When a La$_{2}$Ir$_{2}$Pt$_{2}$P$_{3}$(100) slab in I-4m2, no. 119 (4.1 Å thick) is calculated with PBEsol, the work function φ is 4.15 eV.
When Sn$_{P}$ (site 5 of 6) in InGa$_{4}$BP$_{6}$ in P3m1, no. 156 (1/24 substitution) is calculated with r2SCAN (remark: doubtful), the substitutional energy is 2.53 eV.
We ran r2SCAN on Ba$_{4}$InO in I4$_{1}$/a, no. 88 and found that its computed bandgap energy is 0.00 eV.
We ran SG4 on Cu$_{Au}$ in Ca$_{3}$Pd$_{8}$Au in R3m, no. 160 (1/4 substitution) (remark: doubtful: it includes the strain energy of another functional's geometry) and found that its substitutional energy is 0.81 eV.
When Ni$_{Co}$ (site 1 of 3) in IrCo$_{5}$Al$_{6}$ in C2/m, no. 12 (1/15 substitution) is calculated with MACE-MPA-0 (machine-learned potential), the substitutional energy is -0.03 eV.
We ran r2SCAN on a Ra$_{2}$MgF$_{6}$(100) slab in I4/mmm, no. 139 (6.1 Å thick) and found that its computed bandgap energy is 6.18 eV.
When Pb$_{Zr}$ in WC-type zirconium monotelluride (1/18 substitution) is calculated with HSE06, the substitutional energy is 3.45 eV.
When a neutral As interstitial in CaNi2SiAs in I4mm (25-atom cell, from the pure elements) is calculated with PBEsol, the formation enthalpy is 3.42 eV.
We ran PBEsol on TaNbAs$_{2}$ in Pc, no. 7 and found that its enthalpy of formation is -0.69 eV per atom.
We ran r2SCAN+rVV10 on a neutral Mg-on-Cl antisite (next to 2 Mg and 1 Mn) in a sheet of Mg2MnCl6 (27-atom cell) and found that its net spin magnetisation per cell is 16 μ_B and its maximum local spin moment is 4.641 μ_B.
When a PtSbSe(110) slab in Pmn2$_{1}$, no. 31 (9.6 Å thick) is calculated with optB88-vdW, the DOS within ~0.2 eV of E$_{F}$ is 0.419 states/eV per atom.
We ran HSE06 on a Ca$_{2}$SnTe$_{3}$(11-20) slab in P-3m1, no. 164 (13.4 Å thick) and found that its specific surface energy is 0.47 J/m^2.
We ran LDA on the (101) surface of VPt3Zn2 in P4/mmm (10.7 Å film) (remark: doubtful: it includes the strain energy of another functional's geometry) and found that its specific surface energy is 2.76 J/m^2.
When RhNiSi$_{4}$ in R-3m, no. 166 is calculated with PET-OMat-S (machine-learned potential), the minimum optical phonon frequency ω$_{min}$ at the Γ point (imaginary modes negative) is 80.37 cm^-1.
We ran PBEsol on a neutral P vacancy (3-fold site) in CrNiP in P-62m (27-atom cell) and found that its DOS within ~0.4 eV of E$_{F}$ is 0.974 states/eV per atom, its degree of spin polarisation around E$_{F}$ is 2.01 %, its net spin magnetisation per cell is 11.82 μ_B and its maximum local spin moment is 1.571 μ_B.
When a RbKMnF$_{6}$(110) slab in F-43m, no. 216 (8.8 Å thick) is calculated with vdW-DF-C09, the ionisation energy is 6.69 eV.